Calculated properties

InGa3Se3S [R3m], neutral Ga vacancy (next to 1 Ga and 3 Se), 32-atom cell / HSE06+D3(BJ) / computed widest gap near the Fermi level: 0.915 eV / computed gap between filled and empty levels: 0.000 eV